CF₂ on α-cristobalite SiO₂(101) with 4.9 F/nm², undissociated, 0.61 molecules/nm² by rev-vdW-DF2//r2SCAN+rVV10 (remark: not checked against measurements; at best metastable, as a reacted form is lower in r2SCAN+rVV10) => electronic adsorption energy ΔE_ads, exothermic negative -0.19 eV